formula	space group	case	functional	remark	result
CSi2O6	C222	-	HSE	-	calculated VBM–CBM gap 7.69 eV
Ge₂ZrTiO₆	P4/mmm	external pressure of 2 GPa	GGA-PBEsol	-	atomic volume 12.4 Å³ per atom
InAlC	F-43m	-	r2SCAN+SOC	-	lowest zone-center optical phonon frequency (negative if imaginary) -120.0 cm⁻¹
Hf₃Nb₃C₂N₄	Cm	-	optB88-vdW	-	calculated VBM–CBM gap 0.00 eV
CaMgSnO₄	I4mm	-	GGA-PBE	-	calculated VBM–CBM gap 2.13 eV
Li₂NbPO₆	R3	-	SevenNet-l3i5 (machine-learned potential)	without LO-TO splitting	highest phonon wavenumber at q = 0 (without LO–TO splitting) 789 cm⁻¹
SrCaTi₂O₆	Cmcm	biaxial ε_∥ = -0.75%, (010) plane	GGA-PBEsol	-	calculated VBM–CBM gap 2.13 eV
Al₄AsSb₃	I4̄2m	biaxial ε_∥ = +1.2%, (001) plane	GGA-PBEsol	without LO-TO splitting	highest phonon wavenumber at q = 0 (without LO–TO splitting) 340 cm⁻¹
Mg2CdZn2O5	R3m	-	MACE-MPA-0 (machine-learned potential)	-	formation enthalpy -1.93 eV per atom
LaCeBr₆	P6̄	uniaxially strained by -1.5% along [0001]	LDA	-	magnetic moment per atom 0.12 μ_B/atom
Nb₃W₃C₂N₄	Cm	biaxial ε_∥ = +1.5%, (001) plane	GGA-PBE	-	calculated VBM–CBM gap 0.00 eV
NbV₃Si₃Ge	Pm	-	PET-OMat-S (machine-learned potential)	-	atomic volume 14.4 Å³ per atom
2H-GeC	-	-	MACE-MPA-0 (machine-learned potential)	-	atomic volume 12.4 Å³ per atom
TiSn	P6₃/mmc	-	LDA (VWN)	-	average DOS within approximately ±0.2 eV of the Fermi level 0.426 states/eV per atom; average Fermi velocity 2.690 10⁵ m/s
hexagonal InGaO3	P63/mmc	-1% biaxial strain in the (0001) plane	GGA-PBEsol	-	lowest zone-center optical phonon frequency (negative if imaginary) 81.97 cm⁻¹; mean electronic dielectric constant ε_∞ 4.492; long-wavelength refractive index n_∞ averaged over polarisation directions 2.119
In₂GaAlSb₄	Cm	+4.5% biaxial (001) strain at constant perpendicular cell length	LDA	-	elastic strain energy 40.78 meV/atom; average in-plane stress (tensile positive) 4.279 GPa